At the LDA level, the Li-Lu-Ni-Sn compound LiLuNiSn [F$\bar{4}$3m] (-1% isotropic strain within the (001) plane) shows a volume of 15.4 Å^3/atom.
At the AM05 level, Al3C [R-3m] shows a ΔH$_f$ of 0.04 eV per atom.